First-principles data

## the reaction cyclo[CH2CH2CH2CH2CH2CH2]* → cyclo[CH2CH2CH2CH2CH2CH]* + H* on Rh(111)
RPBE//rev-vdW-DF2 results
remark: the reactant is unbound in this method, so this means little
activation barrier from the adsorbed reactant: 0.89 eV

## dissociation of adsorbed SiHI3 into SiHI2* and I* on Si-terminated C54 TiSi2(111)
rev-vdW-DF2 results
remark: this method missed its lab check
activation barrier from the adsorbed reactant: 0.22 eV
energy of the transition state relative to the gas-phase reactant: -0.45 eV

## the reaction I2* → 2 I* on Si-terminated IrSi(011) (axes b < a < c)
optB88-vdW//rev-vdW-DF2 results
remark: the same calculation in rev-vdW-DF2 missed its lab check; the saddle is mainly another motion than the bond's breaking
activation barrier from the adsorbed reactant: 0.01 eV
energy of the transition state relative to the gas-phase reactant: -1.09 eV

## SiO* → O* + Si* on Al/Co-terminated CoAl(110)
RPBE//rev-vdW-DF2 results
activation barrier from the adsorbed reactant: 0.42 eV
energy of the transition state relative to the gas-phase reactant: -1.68 eV

## CHCCH(a) → CHC(a) + CH(a), NiSi(111), Ni/Si termination
optB88-vdW//rev-vdW-DF2 results
remark: the same calculation in rev-vdW-DF2 missed its lab check; the barrier may be too low, as DFT didn't follow the whole path
activation barrier from the adsorbed reactant: 1.88 eV

## decomposition of surface-bound Al(CH3)Cl2 to surface-bound Al(CH3)Cl and chlorine adatom on Mo(111)
optB88-vdW//rev-vdW-DF2 results
remark: the same calculation in rev-vdW-DF2 missed its lab check
activation barrier from the adsorbed reactant: 0.28 eV
energy of the transition state relative to the gas-phase reactant: -3.15 eV

## HN(CH3)2* dissociation to N(CH3)2* + H* on the Al3Sc(111) surface exposing both Al and Sc
rev-vdW-DF2 results
remark: this method missed its lab check
activation barrier from the adsorbed reactant: 1.06 eV
energy of the transition state relative to the gas-phase reactant: -0.09 eV

## the reaction RuO3(OH)* → RuO3* + OH* on Al-terminated RuAl(100)
r2SCAN+rVV10//rev-vdW-DF2 results
remark: the same calculation in rev-vdW-DF2 missed its lab check
activation barrier from the adsorbed reactant: 0.48 eV

## reaction Ru(chd)(CO)3* → Ru(cyclo[CH2CHCHCHCHCH])(CO)3* + H* on Ru(0001) precovered with 3.8 NH per nm², 1.59 nm² cell, chd: 1,3-cyclohexadiene
rev-vdW-DF2 results
remark: this method missed its lab check on clean surfaces' barriers
activation barrier from the adsorbed reactant: 0.66 eV
energy of the transition state relative to the gas-phase reactant: -2.58 eV
energy of the transition state less that on the clean surface, both relative to the gas: 0.61 eV

## WBr2_ads → WBr_ads + Br_ads on silicon-terminated tetragonal WSi2(112)
optB88-vdW//rev-vdW-DF2 results
remark: the same calculation in rev-vdW-DF2 missed its lab check
activation barrier from the adsorbed reactant: 0.37 eV

## elementary step PF3* → PF2* + F* on the Ru/Si-terminated (110) surface of RuSi in the CsCl structure type
RPBE//rev-vdW-DF2 results
activation barrier from the adsorbed reactant: 1.24 eV
energy of the transition state relative to the gas-phase reactant: 0.27 eV

## the reaction cyclo[C(CH2CH3)(SiCl)CHCHCHCH]* → (EtCp)* + SiCl* on Ni-terminated δ-Ni2Si(100) (axes b < a < c)
rev-vdW-DF2 results
remark: this method missed its lab check; a lower path, on which other bonds change too, may exist
activation barrier from the adsorbed reactant: 0.90 eV

## reaction COH* → OH* + C* on Mo/Si-terminated tetragonal MoSi2(110)
rev-vdW-DF2 results
remark: this method missed its lab check
activation barrier from the adsorbed reactant: 0.85 eV

## the reaction MoOBr2* → MoOBr* + Br* on Si-terminated Mo3Si(110)
optB88-vdW//rev-vdW-DF2 results
remark: the same calculation in rev-vdW-DF2 missed its lab check
activation barrier from the adsorbed reactant: 0.17 eV

## the reaction HCOOH* → COOH* + H* on Ir(111)
optB88-vdW//rev-vdW-DF2 results
remark: the same calculation in rev-vdW-DF2 missed its lab check
activation barrier from the adsorbed reactant: 0.70 eV
energy of the transition state relative to the gas-phase reactant: -0.05 eV

## Ti(NH3)Cl4* dissociation to Ti(NH2)Cl4* + H* on the TiN(100) surface exposing both N and Ti
optB88-vdW//rev-vdW-DF2 results
remark: the same calculation in rev-vdW-DF2 missed its lab check; a much lower path may exist
activation barrier from the adsorbed reactant: 1.77 eV